Simulation summary

## GaAlO3 [Pna21]
r2SCAN results
least principal strain coefficient in a field along the polar axis: -1.2 pC/N
largest coupling of a shear thickness vibration: 2.3 %
largest transverse coefficient e31,f of a clamped film: 0.45 C/m²
largest harvesting figure e31,f²/ε: 1.7 GPa

## Ga₂BaO₄ [P2₁]
r2SCAN results
least principal strain coefficient in a field along the polar axis: -6.6 pC/N
largest coupling of a shear thickness vibration: 3.9 %
largest transverse coefficient e31,f of a clamped film: 0.69 C/m²
largest harvesting figure e31,f²/ε: 4.3 GPa